First-principles data

## Fe3GaO6 (R3, no. 146)
hybrid DFT (HSE06) results
largest atom-resolved magnetic moment: 3.97 Bohr magnetons
μ0M: 0.58 T
energy of the lowest non-ferromagnetic order relative to the ferromagnetic state: -160 meV per magnetic atom

## RbSrFe3O6 (P2_1, no. 4)
r2SCAN+U results
largest atom-resolved magnetic moment: 3.72 Bohr magnetons
μ0M: 0.00 T
energy of the lowest non-ferromagnetic order relative to the ferromagnetic state: -273 meV per magnetic atom

## Ti2Ni3As4 (Pm, no. 6)
r2SCAN+rVV10 results
remark: the magnetic order is undecided
largest atom-resolved magnetic moment: 0.22 Bohr magnetons
μ0M: 0.01 T
spin polarization ratio at the Fermi energy (absolute value): 6 %
energy of the lowest non-ferromagnetic order relative to the ferromagnetic state: 0.0 meV per magnetic atom

## ZrCo2Ag (P4/nmm, no. 129)
DFT (r2SCAN) results
remark: the magnetic order is undecided
largest atom-resolved magnetic moment: 1.96 Bohr magnetons
μ0M: 0.00 T
spin polarization ratio at the Fermi energy (absolute value): 0.00 %
energy of the lowest non-ferromagnetic order relative to the ferromagnetic state: -2 meV per magnetic atom

## YZr2Te3 (P-6m2, no. 187)
r2SCAN+rVV10 results
remark: the magnetic order is undecided
largest atom-resolved magnetic moment: 0.27 Bohr magnetons
μ0M: 0.06 T
spin polarization ratio at the Fermi energy (absolute value): 67 %
energy of the lowest non-ferromagnetic order relative to the ferromagnetic state: 0.0 meV per magnetic atom

## hexagonal FeSe (P63/mmc)
r2SCAN+rVV10 results
largest atom-resolved magnetic moment: 3.26 Bohr magnetons
μ0M: 0.00 T
spin polarization ratio at the Fermi energy (absolute value): 0.00 %
energy of the lowest non-ferromagnetic order relative to the ferromagnetic state: -169.5 meV per magnetic atom

## Mn2InTiTe5 (P1, no. 1)
r2SCAN+rVV10 results
largest atom-resolved magnetic moment: 4.32 Bohr magnetons
μ0M: 0.01 T
spin polarization ratio at the Fermi energy (absolute value): 33 %
energy of the lowest non-ferromagnetic order relative to the ferromagnetic state: -213 meV per magnetic atom

## SrLa2CuO5 (C2/m)
DFT (r2SCAN) results
largest atom-resolved magnetic moment: 0.45 Bohr magnetons
μ0M: 0.00 T
energy of the lowest non-ferromagnetic order relative to the ferromagnetic state: -67 meV per magnetic atom

## LiScCrAs2 (Pnma, no. 62)
r2SCAN+rVV10 results
largest atom-resolved magnetic moment: 3.26 Bohr magnetons
μ0M: 0.00 T
energy of the lowest non-ferromagnetic order relative to the ferromagnetic state: -101.7 meV per magnetic atom

## polar LiOsO3
DFT (r2SCAN) results
largest atom-resolved magnetic moment: 1.03 Bohr magnetons
μ0M: 0.00 T
energy of the lowest non-ferromagnetic order relative to the ferromagnetic state: -229 meV per magnetic atom

## HfSnWSe6 (P-31m)
r2SCAN+rVV10 results
remark: the magnetic order is undecided
largest atom-resolved magnetic moment: 0.81 Bohr magnetons
μ0M: 0.00 T
spin polarization ratio at the Fermi energy (absolute value): 0.00 %
energy of the lowest non-ferromagnetic order relative to the ferromagnetic state: -1 meV per magnetic atom

## Fe2VO5 (C2/c, no. 15)
hybrid DFT (HSE06) results
largest atom-resolved magnetic moment: 4.00 Bohr magnetons
μ0M: 0.00 T
energy of the lowest non-ferromagnetic order relative to the ferromagnetic state: -67 meV per magnetic atom

## Sc4FeSe (Pnma, no. 62)
DFT (r2SCAN) results
largest atom-resolved magnetic moment: 2.24 Bohr magnetons
μ0M: 0.00 T
spin polarization ratio at the Fermi energy (absolute value): 0.00 %
energy of the lowest non-ferromagnetic order relative to the ferromagnetic state: -44 meV per magnetic atom

## CoTa2S6 (P2_1/m, no. 11)
r2SCAN+rVV10 results
largest atom-resolved magnetic moment: 0.31 Bohr magnetons
μ0M: 0.00 T
energy of the lowest non-ferromagnetic order relative to the ferromagnetic state: -32 meV per magnetic atom

## CuCoF3 (P-1, no. 2)
r2SCAN+U results
remark: the magnetic order is undecided
largest atom-resolved magnetic moment: 2.63 Bohr magnetons
μ0M: 0.01 T
spin polarization ratio at the Fermi energy (absolute value): 8 %
energy of the lowest non-ferromagnetic order relative to the ferromagnetic state: -15 meV per magnetic atom

## MnTiN (P4/nmm, no. 129)
DFT (r2SCAN) results
largest atom-resolved magnetic moment: 3.84 Bohr magnetons
μ0M: 0.00 T
spin polarization ratio at the Fermi energy (absolute value): 0.00 %
energy of the lowest non-ferromagnetic order relative to the ferromagnetic state: -212.9 meV per magnetic atom

## Ti2WO6 (Pmn21)
r2SCAN+U results
largest atom-resolved magnetic moment: 0.86 Bohr magnetons
μ0M: 0.00 T
energy of the lowest non-ferromagnetic order relative to the ferromagnetic state: -139 meV per magnetic atom

## NbV3Cr4Al4 (P-3m1, no. 164)
DFT (r2SCAN) results
remark: the magnetic order is undecided
largest atom-resolved magnetic moment: 2.96 Bohr magnetons
μ0M: 0.03 T
spin polarization ratio at the Fermi energy (absolute value): 49 %

## YVCo3 (Pmmn)
DFT (r2SCAN) results
remark: the magnetic order is undecided
largest atom-resolved magnetic moment: 1.81 Bohr magnetons
μ0M: 0.63 T
spin polarization ratio at the Fermi energy (absolute value): 14 %

## SrLaCrRuO6 (P2, no. 3)
DFT (r2SCAN) results
largest atom-resolved magnetic moment: 2.26 Bohr magnetons
μ0M: 0.00 T
energy of the lowest non-ferromagnetic order relative to the ferromagnetic state: -103 meV per magnetic atom

## Mn2CoSi3 (P212121)
DFT (r2SCAN) results
largest atom-resolved magnetic moment: 2.04 Bohr magnetons
μ0M: 0.70 T
spin polarization ratio at the Fermi energy (absolute value): 80 %
energy of the lowest non-ferromagnetic order relative to the ferromagnetic state: 28 meV per magnetic atom

## CoFeIn2Th4As2O10 (P-4m2, no. 115)
DFT (r2SCAN) results
largest atom-resolved magnetic moment: 3.02 Bohr magnetons
μ0M: 0.00 T
energy of the lowest non-ferromagnetic order relative to the ferromagnetic state: -127.1 meV per magnetic atom

## TaNb2Te5 (C222_1, no. 20)
r2SCAN+rVV10 results
remark: the magnetic order is undecided
largest atom-resolved magnetic moment: 1.20 Bohr magnetons
μ0M: 0.00 T
spin polarization ratio at the Fermi energy (absolute value): 0.00 %
energy of the lowest non-ferromagnetic order relative to the ferromagnetic state: -3 meV per magnetic atom

## CrNiSi2 (P2_1, no. 4)
DFT (r2SCAN) results
largest atom-resolved magnetic moment: 1.62 Bohr magnetons
μ0M: 0.44 T
spin polarization ratio at the Fermi energy (absolute value): 10 %
energy of the lowest non-ferromagnetic order relative to the ferromagnetic state: 18 meV per magnetic atom

## Mg4VO5 (R-3m, no. 166)
DFT (r2SCAN) results
largest atom-resolved magnetic moment: 2.09 Bohr magnetons
μ0M: 0.00 T
energy of the lowest non-ferromagnetic order relative to the ferromagnetic state: -368 meV per magnetic atom

## CsMnIrH6 (P3m1, no. 156)
DFT (r2SCAN) results
remark: the magnetic order is undecided
largest atom-resolved magnetic moment: 3.95 Bohr magnetons
μ0M: 0.32 T
energy of the lowest non-ferromagnetic order relative to the ferromagnetic state: 0.0 meV per magnetic atom

## CaIr2O5 (P4/mmm, no. 123)
DFT (r2SCAN) results
largest atom-resolved magnetic moment: 0.47 Bohr magnetons
μ0M: 0.00 T
spin polarization ratio at the Fermi energy (absolute value): 0.00 %
energy of the lowest non-ferromagnetic order relative to the ferromagnetic state: -8 meV per magnetic atom

## SrScCoRuAg (Pmc21)
DFT (r2SCAN) results
largest atom-resolved magnetic moment: 1.75 Bohr magnetons
μ0M: 0.00 T
spin polarization ratio at the Fermi energy (absolute value): 0.00 %
energy of the lowest non-ferromagnetic order relative to the ferromagnetic state: -31 meV per magnetic atom

## BaY2Mg2C3 (I4/mmm, no. 139)
DFT (r2SCAN) results
largest atom-resolved magnetic moment: 0.54 Bohr magnetons
μ0M: 0.00 T
spin polarization ratio at the Fermi energy (absolute value): 0.00 %
energy of the lowest non-ferromagnetic order relative to the ferromagnetic state: -17 meV per magnetic atom

## Ni3TiO5 (P2_1/m, no. 11)
r2SCAN+U results
largest atom-resolved magnetic moment: 1.66 Bohr magnetons
μ0M: 0.00 T
energy of the lowest non-ferromagnetic order relative to the ferromagnetic state: -45.3 meV per magnetic atom

## K2Co2O5 (Cmcm, no. 63)
DFT (r2SCAN) results
largest atom-resolved magnetic moment: 2.66 Bohr magnetons
μ0M: 0.00 T
energy of the lowest non-ferromagnetic order relative to the ferromagnetic state: -587.9 meV per magnetic atom

## HfTi5Cr6Ge6 (Amm2, no. 38)
DFT (r2SCAN) results
largest atom-resolved magnetic moment: 2.46 Bohr magnetons
μ0M: 0.46 T
spin polarization ratio at the Fermi energy (absolute value): 6 %
energy of the lowest non-ferromagnetic order relative to the ferromagnetic state: 92 meV per magnetic atom